Computed values

When RbTiF4 in Cmcm is calculated with r²SCAN+U shifted to the HSE06 gap, the a-axis refractive index at 589 nm is 1.46, the nb(589 nm) is 1.50 and the refractive index nc at 589 nm is 1.46.